Computed values

[rVV10] CdHg3O4 (Pm), -1% biaxial strain in the (010) plane: theoretical bandgap energy = 0.51 eV